First-principles data

Compound, Symmetry, Case, Theory, Remark, Mass-weighted displacement ΔQ between the charge states (0/-1) [amu^½ Å], Largest displacement of an atom between the charge states (0/-1) [Å]
monoclinic hafnium dioxide, No. 14, "Ca_Hf, overall spin moment 0 μB when the defect charge is 0, 1 μB when it is -1, metastable arrangement when it is -1", HSE06 hybrid DFT, one charge is never the lowest (negative U), 7.29, 1.20